Calculated properties

Compound & Space group & Functional & Enthalpy of formation [eV per atom] \\
\hline
Sc₂GeTe & #166 & r2SCAN & -1.2 \\